According to HSE06 (relaxed in HSE06), a single H trapped at an O vacancy in amorphous In–Sn–O with an In:Sn cation ratio of 1:1 (4 sampled sites that can trap electrons, Fermi level at the conduction band minimum) (remark: a learned potential made the glass; not checked against measurements) has a share of sites whose stable charge is +1 of 100 %.

At the HSE06 level, an O vacancy holding one H in amorphous Ga-Sn-Zn oxide (Ga:Sn:Zn = 1:2:4) (6 sampled sites that can trap electrons, Fermi level at the conduction band minimum) (remark: a learned potential made the glass; not checked against measurements) shows a share of sites whose stable charge is +1 of 100 %.